Computed values

Crystal  System  Method  Remark  Base-10 logarithm of the per-site net rate in s⁻¹ at 150 °C, assuming no competing reactions
a-SiO₂ (4.1 OH/nm²)  reaction Mo(PhEt)2 → Mo(PhEt)* + PhEt (Mo(PhEt)2 = bis(ethylbenzene)molybdenum), 1.45 nm² cell, gas at 10 Pa  transition-state theory on rev-vdW-DF2//r²SCAN+rVV10  this method missed its lab check on sticking probabilities; a lower path may exist; from a constrained structure, not a true saddle; one patch of a glass that a learned potential made; the slab has a lower form; with estimated vibrations  -17.5